DFT results

Task: estimate the r2SCAN result for Na on a lattice site (Na_C) in diamond (carbon) (net magnetization 0 μB (q = +1), 1 μB (q = 0), metastable geometry for q = 0) (remark: the spin is unsure; may be a broken-symmetry spin state; such barriers missed their lab check, and real ones can be far lower).
Answer: Marcus barrier for hole capture in charge state 0 2.24 eV

Task: estimate the r2SCAN+rVV10 result for tetragonal (P4mm) BaTiO₃(001) sandwiched between short-circuited Cr(001) electrodes (16 cation planes thick, ending in TiO2 below and BaO above, bcc Cr strained to fit the film, abrupt single-domain model, polarized away from the top interface, reached by spontaneous reversal from the opposite polarity, planes counted from the interface that the polarization points away from) (remark: not checked against measurements).
Answer: average Bader charge of the cations in cation plane 7 1.56 e, average Bader charge of the cations in cation plane 8 2.28 e, average Bader charge of the cations in cation plane 9 1.56 e, average Bader charge of the cations in cation plane 10 2.28 e, average Bader charge of the cations in cation plane 11 1.56 e and average Bader charge of the cations in cation plane 12 2.28 e

Q: What does rev-vdW-DF2 give for the reaction (CH3)2NNH2* → N(CH3)2* + NH2* on Mo(110) precovered with 1.1 PhMe per nm² (periodic surface cell of 1.75 square nanometres) (remark: this method missed its lab check on clean surfaces' barriers)?
A: The transition-state energy relative to the adsorbed reactant is 0.31 eV.

Q: What does r2SCAN-D4/SMD//B3LYP-D4 give for the aqueous cleavage of the Si-H bond of Si(SiH3)F2-H (a cluster model of silicon) by water (helped by NH3) (3 further explicit waters, etchant at 1 mol/L, associative path) (remark: this method missed its lab check)?
A: The ΔG‡ at 25 °C (maximum rise in G from the reactants or any prior minimum) is 39.8 kJ mol⁻¹ and the log₁₀(k_TST/s⁻¹) per bond (25 °C, [etchant] = 1 M) is 5.8.

Q: What does r2SCAN ΔSCF give for a Mg–Ti defect pair (Mg_Zr–Ti_Zr) in monoclinic zirconia (P2₁/c) (charge -2, atom: O with 1 Ti at 1.80 Å, 1 Mg at 2.10 Å and 1 Zr at 2.17 Å, 1.8 Å from the defect) (remark: such values missed their lab check)?
A: The O 1s binding energy shift with respect to the corresponding site in the pristine bulk is -0.38 eV, the ΔE_B(O 1s) relative to the perfect-crystal O site average is -0.61 eV, the initial-state contribution to the O 1s core-level shift relative to the same site in the perfect crystal is -0.18 eV and the final-state contribution to the O 1s core-level shift relative to the same site in the perfect crystal is -0.20 eV.

Task: estimate the LAK on r2SCAN geometries result for an H atom (neighbours In at 1.78 Å (which has 4 O), In at 2.02 Å (5 O); nearest O at 2.70 and 2.85 Å) at an O vacancy holding one H (charge +1; as H on metal; the missing O was bonded to 3 In; nearest metals In at 2.0 Å, In at 2.3 Å, In at 3.4 Å, In at 3.6 Å and In at 3.8 Å) in amorphous indium-zinc oxide (2:1 In:Zn) (remark: such values missed their lab check, which had only other elements; a learned potential made the glass).
Answer: nuclear quadrupole coupling constant C_Q of ²H 0.059 MHz and EFG asymmetry parameter η 0.33

Task: estimate the r2SCAN result for an O vacancy with added H near the Al₂O₃/Al₀.₂₅Ga₀.₇₅N(0001) interface (0.8 Å into amorphous Al₂O₃ from interface 1 (Ga face, (0001), of Al₀.₂₅Ga₀.₇₅N)) (remark: one site in one model; one charge is only metastable; the passivant doesn't stay bonded at the defect; the same calculation in HSE06 missed its lab check).
Answer: thermodynamic charge-state transition energy (+2/+1) from the valence band top of Al₀.₂₅Ga₀.₇₅N -0.05 eV

Task: estimate the ωB97X-D3(BJ) result for gaseous NbF5(PMe3)⁻ (doublet, anion of: pentafluoro(trimethylphosphine)niobium).
Answer: center-to-ligand d_min(Nb–F) 1.922 angstrom, longest centre–ligand distance r_max(Nb–F) 1.999 angstrom, r(Nb-P) 2.616 angstrom, θ_min(F–Nb–F) 90 degrees, largest ∠F–Nb–F 178 degrees and smallest F–Nb–P bond angle 76 degrees

Task: estimate the DD-r2SCAN + one-dimensional multiphonon theory with HSE06 coupling result for a substitutional Cr impurity at the Ti site (Cr_Ti) in anatase titanium dioxide (I4₁/amd) (M_tot = 1 μ_B at q = +3, M_tot = 2 μ_B at q = +2) (remark: the same atoms are lower as another defect; the spin is unsure; the carrier changes its orbital on the way; from an extrapolated curve; other routes probably dominate; such values missed their lab check badly, and real capture can be far faster).
Answer: direct nonradiative multiphonon electron capture cross section at T = 300 K, initial charge state +3 5.6e-24 cm²

Q: What does r2SCAN give for the 17 non-hydroxyl O atoms (those within 4 Å of the defect) at an O vacancy holding two H (charge 0; as one H on metal and a hydroxyl; the missing O was bonded to 3 In; nearest metals In at 2.0 Å, In at 2.2 Å, In at 2.3 Å, Zn at 3.0 Å and In at 3.2 Å) in amorphous InGaZnO4 (remark: not checked against measurements; a learned potential made the glass; includes a lasting rearrangement of the glass)?
A: The initial-state contribution to the mean oxygen 1s binding-energy shift from the same atoms in the absence of the defect is 0.21 eV.

Task: estimate the PBEsol result for a substitutional Ga impurity at the C site (Ga_C) in 4H-silicon carbide (polytype 4H, hexagonal C lattice position, uncharged, paramagnetic with 1 unpaired e⁻) (remark: rough, as its electronic state depends on the k-points).
Answer: d_NN(Ga–Si) 2.16 angstrom, 2nd shortest Ga-Si interatomic distance around Ga 2.17 angstrom and Ga–Si distance (3rd to 4th nearest Si atoms) 2.17 angstrom

Q: What does PBEsol at r2SCAN's lattice give for a Si–N defect pair (Si_Al–Nᵢ) in wurtzite aluminum nitride (charge +1, Cs symmetry, local vibrational mode: the 2nd highest of 2, mostly of atoms other than the defect's N and Si, in a phonon gap) (remark: its lab check passed, but had no case like this)?
A: The harmonic wavenumber ν̃ is 596 cm-1.

Task: estimate the RPBE on r2SCAN+rVV10 geometries result for a shorted capacitor of polar (Pca21) Hf0.5Zr0.5O2 (111) between Ru(0001) electrodes (6 cation planes thick, ordered alloy, hcp Ru strained to fit the film, abrupt single-domain model, polarization counted from cubic fluorite, with Sc in place of all the outermost cations and 1/2 O removed for each outermost cation at its top interface, at the bottom electrode) (remark: the same calculation in r2SCAN+rVV10 missed its lab check; includes any change in the interface's bonding).
Answer: n-type Schottky barrier for P away from the electrode relative to P toward it -0.16 eV

Task: estimate the r2SCAN result for boundary diffusion of Pt in hcp Ru along the (101̄1)[12̄10] symmetric tilt boundary (remark: this method missed its lab check).
Answer: relative stability of substitutional Pt (energy above the lowest-energy Pt state there) 0.00 eV and energy of substitutional Pt paired with an Ru-site vacancy, relative to the lowest-energy Pt state there 1.68 eV

Q: What does DD-RSH-CAM give for interstitial Cl in beta-Ga2O3 (C2/m) (remark: a lower state may be missing; a further charge may be stable; the carriers may be the host's own; a charge may not be stable; this method missed its lab check)?
A: The q_max (stable charge states) is 3 e.

Task: estimate the rev-vdW-DF2 result for Cu(hfac)(vtms) adsorbed on Al-terminated θ-CuAl2(001) precovered with 13.7 H per nm² (1.83 nm² cell, hfac: hexafluoroacetylacetonate, vtms: vinyltrimethylsilane, SiC5H12) (remark: this method missed its lab check on clean surfaces; the surface itself rearranges; the layer rearranges into a higher form than its reference, and a lower one may exist; it may split as it lands; may include a further rebuilding of the surface; it binds differently on the clean surface).
Answer: shift in adsorption energy vs. the clean surface (positive if weaker) 0.67 eV